ZnO [P63mc], Sn on Zn's site at the threading edge (a-type) dislocation, Burgers vector 1/3⟨11-20⟩, line along [0001], glide plane (1-100), core structure: 8 ring, one defect per 10.4 Å of line | r2SCAN (remark: this method missed its lab check in Si) | defect–dislocation interaction energy, attraction counted as positive, Fermi energy 0.18 eV above the valence band edge: 1.10 eV | defect–dislocation interaction energy, attraction counted as positive, Fermi energy 1.19 eV above the valence band edge: 1.22 eV
Co substituting for Al at the Σ5 (210)[001] symmetric tilt grain boundary in CsCl-type NiAl, 2.73 solute atoms per nm² | r²SCAN + Landauer transport (remark: this method missed its lab check on pure metals' clean boundaries; what a magnetic solute adds depends strongly on the functional; the functionals differ on the solute's moment; may not be converged) | excess specific resistance relative to the clean boundary: 0.218 fΩ m² | resistance–area product (RA): 1.04 fΩ m² | mean electron reflectivity: 51.3 % | G/A (Landauer): 0.4954 ×10¹⁵ S/m²
a-InZnO (In:Zn = 1:1), O atom (bonded to 1 In and 3 Zn; 3.93 Å from the defect) at interstitial H (charge -1; as a hydroxyl; nearest metals Zn at 2.5 Å, Zn at 2.5 Å, In at 2.6 Å, In at 2.9 Å and In at 3.1 Å) | r2SCAN (remark: such values missed their lab check; a learned potential made the glass; it may ionize in a larger cell; metals trap two of the electrons, and in HSE06 such forms are almost never as stable as charge +1; includes a lasting rearrangement of the glass) | ¹⁷O QCC (C_Q): -0.66 MHz | EFG asymmetry parameter η: 0.67
NbSi2 (niobium disilicide) [P6222], vacancy-assisted Ru migration, Nb-site substitutional–vacancy pair, vacancy also on the Nb site | optB86b-vdW on r²SCAN geometries (remark: the same calculation in r2SCAN missed its lab check; an upper bound) | diffusion activation energy at constant vacancy concentration: 4.63 eV